First-principles data

When C₃₀H₃₂N₄O₂S₂ (P-1) is calculated with r²SCAN+rVV10, the magnitude of the S quadrupole coupling constant is 34.1 MHz and the highest nuclear quadrupole resonance frequency of sulfur is 18.8 MHz.
When Rb3Er(PO4)2 (P-3m1) is calculated with DFT (r2SCAN), the ab-plane effective electron mass is 0.46 m_0 and the electron mass parallel to the c-axis is 0.48 m_0.
When ScMn3Ge2 (P63/mmc) is calculated with DFT (r2SCAN), the spectral position of the reflectivity minimum is 410 nm and the reflectance at the dip minimum is 39 %.
When Tl₂YInCl₆ (R3) is calculated with r²SCAN+rVV10, the NN Y–Cl separation is 2.63 Å, the NN In–Cl separation is 3.03 Å and the NN Tl–Cl separation is 3.14 Å.